DFT results

SrFe2C2 (#139); r²SCAN+SOC; magnetocrystalline anisotropy coefficient: 0.56 MJ/m³; E_MAE: 0.11 meV per magnetic atom
Cu3VTe3S (#160), substitutional promethium on the copper site (Pm_Cu), in the growth regime where the defect forms most readily; r²SCAN with HSE06 band edges (remark: further charges may be stable); defect formation energy at the valence band maximum (q = 0): 2.82 eV
NbRhAuZn (P4mm); r2SCAN meta-GGA; principal EFG component Vzz at the Au site: -9.26 ×10²¹ V/m²; quadrupole asymmetry parameter for gold: 0.00; magnitude of the Au quadrupole coupling constant: 122 MHz; Au NQR frequency ν_NQR (highest line): 61.2 MHz
HfSnO4 (#65), substitutional manganese on the hafnium site (MnHf); r²SCAN with HSE06 band edges (remark: further charges may be stable); 0–0 transition energy for hole capture starting from charge state -1: 2.76 eV; Franck–Condon shift for hole capture at charge -1: 0.91 eV; average phonon energy ⟨ħω⟩ for hole trapping at a defect of charge -1: 68 meV; lower limit of the Huang-Rhys parameter for hole capture at q = -1: 13.4; classical nonradiative hole-trapping barrier (defect charge -1 before capture): 0.93 eV; peak emission energy Eem for hole capture at charge -1 (if radiative): 1.84 eV
Ba3CaTi2O8 (#164), electron carriers; HSE06+SOC; thermopower S with 1e+18 carriers/cm³ at 900 K: -581 μV/K; thermopower S with 1e+19 carriers/cm³ at 900 K: -385 μV/K; thermopower S with 1e+20 carriers/cm³ at 900 K: -210 μV/K; thermopower S with 1e+21 carriers/cm³ at 900 K: -129 μV/K
LiMnAsO4 (Pnma); r²SCAN+SOC; Mn orbital moment for magnetization along the a axis: 0.001 μ_B; orbital magnetic moment of manganese with spins along c: 0.002 μ_B
Ti4RhIr2 (#166); r2SCAN meta-GGA; principal EFG component Vzz at the Ir site: 2.70 ×10²¹ V/m²; quadrupole asymmetry parameter for iridium: 0.00; magnitude of the Ir quadrupole coupling constant: 53.2 MHz; Ir NQR frequency ν_NQR (highest line): 26.6 MHz
K2NaNiF6 (#139); r²SCAN+U; electron effective mass in the ab plane: 3.1 m_0
ZrFe4Al (F-43m); r2SCAN meta-GGA; lowest-energy plasmon: 16.75 eV
Gd2SiBr2 (#164); r²SCAN+SOC; Gd orbital moment for magnetization along the a axis: 0.011 μ_B; Gd orbital moment for magnetization along [0.18 0.36 1]: 0.010 μ_B
K3Co2F7 (C2), at 300 K; r²SCAN+U; lattice contribution to the thermal conductivity: 2.1 W/(m K); isotopically pure κph: 2.1 W/(m K); κph with boundary scattering for 100 nm grains: 1.8 W/(m K); phonon thermal diffusivity Dph: 0.80 mm²/s; specific-heat-weighted anharmonic phonon linewidth in percent of frequency: 6.4; cubic-to-harmonic force ratio in percent at classical thermal displacements: 24
Y3MnAlS7 (#173); r2SCAN meta-GGA; mean-field ordering temperature: 353 K; energy width of the spin-wave spectrum: 37 meV; speed of the fastest magnons: 17 km/s
Ba3NiO4 (#148); r²SCAN+U; Pugh's ratio B/G: 2.24; speed of sound (longitudinal): 4.53 km/s; transverse speed of sound: 2.40 km/s; mean sound velocity vm: 2.68 km/s; Debye temperature TD: 301 K; κ_min: 0.74 W/(m K)
WSeS (#164); HSE06+SOC; σa/τ (undoped, 600 K): 2.3e-05 ×10¹⁸ per Ω m s; relaxation-time-normalized electrical conductivity of the undoped crystal parallel to the c axis at 600 K: 1.4e-05 ×10¹⁸ per Ω m s
R-3m GeSb2Te4(0001)/R-3 YI3(0001) heterostructure; r²SCAN+rVV10 with HSE06 band edges (remark: this method missed its lab check); CBO (GeSb2Te4 − YI3): -1.12 eV
Mg8RhAu2 (#12); r2SCAN meta-GGA; principal EFG component Vzz at the Au site: 12.3 ×10²¹ V/m²; quadrupole asymmetry parameter for gold: 0.64; magnitude of the Au quadrupole coupling constant: 162 MHz; Au NQR frequency ν_NQR (highest line): 86.7 MHz
InW2O2F6 (#8); r²SCAN+U; Drude plasma frequency: 2.60 eV; RMS Fermi velocity: 7.80 ×10⁵ m/s; figure of merit ρ0λ: 57.1 ×10⁻¹⁶ Ω m²; smallest principal plasma frequency: 0.02 eV; largest principal value of ωp: 4.50 eV; resistivity–mean free path product along the best axis: 19.0 ×10⁻¹⁶ Ω m²
Mg2CdZnO4 (#121), substitutional vanadium on the magnesium site, in the growth regime where the defect forms most readily; r²SCAN with HSE06 band edges (remark: further charges may be stable); defect formation energy at the valence band maximum (q = +3): -5.22 eV; defect formation energy at the valence band maximum (q = +2): -4.00 eV; defect formation energy at the valence band maximum (q = +1): -1.87 eV
CsAuPuTe3 (#11); r²SCAN+rVV10; mean Bader atomic volume of cesium: 37.8 Å³; mean Bader atomic volume of gold: 26.3 Å³; mean Bader atomic volume of plutonium: 21.6 Å³; mean Bader atomic volume of tellurium: 41.5 Å³
LaPd2Au (#123); r2SCAN meta-GGA; principal EFG component Vzz at the Au site: -19.3 ×10²¹ V/m²; quadrupole asymmetry parameter for gold: 0.00; magnitude of the Au quadrupole coupling constant: 255 MHz; Au NQR frequency ν_NQR (highest line): 127 MHz
LiBa2Pt (#160); r²SCAN+rVV10; Drude plasma frequency: 0.64 eV; RMS Fermi velocity: 1.58 ×10⁵ m/s; figure of merit ρ0λ: 215 ×10⁻¹⁶ Ω m²; smallest principal plasma frequency: 0.48 eV; largest principal value of ωp: 0.70 eV; resistivity–mean free path product along the best axis: 191 ×10⁻¹⁶ Ω m²
YVO4 (#141), yttrium antisite on the vanadium site (Y_V), in the growth regime where the defect forms most readily; r²SCAN with HSE06 band edges; defect formation energy at the valence band maximum (q = +4): 0.11 eV; defect formation energy at the valence band maximum (q = +3): 0.88 eV; defect formation energy at the valence band maximum (q = +2): 1.50 eV; defect formation energy at the valence band maximum (q = +1): 3.04 eV; defect formation energy at the valence band maximum (q = -2): 9.27 eV
Sc2Ni3Pd3 (#47); r²SCAN+SOC; magnetocrystalline anisotropy coefficient: 0.058 MJ/m³; E_MAE: 0.014 meV per magnetic atom
YBO2Se (#36), at a temperature of 300 K; r2SCAN meta-GGA; κph ∥ a: 4.3 W/(m K); lattice thermal conductivity along the b axis: 1.8 W/(m K); κL along c: 9.2 W/(m K)